Task: estimate the G0W0 from r2SCAN result for tetragonal MgAl (P4/mmm).
Answer: excited-electron lifetime at 2 eV from one-shot GW 9.8 fs, single-shot GW inelastic MFP of excited electrons at 2 eV 13.8 nm, single-shot GW inelastic MFP of excited electrons at 5 eV 3.2 nm, G0W0 quasiparticle lifetime of holes 2 eV below the Fermi level 7.7 fs and inelastic mean free path (IMFP) of 2 eV holes from G₀W₀ 9.3 nm